monoclinic hafnium dioxide, Mo on the Hf site (Mo<sub>Hf</sub>), total magnetic moment 2 μB for q = -2 and 1 μB for q = -3 / r²SCAN (remark: one charge is never the lowest (negative U); one charge would lose its carrier to a band; this method missed its lab check) / trap level E<sub>t</sub> − E<sub>v</sub> (2−/3−): 4.79 eV / trap depth E<sub>c</sub> − E<sub>t</sub> (2−/3−): -0.20 eV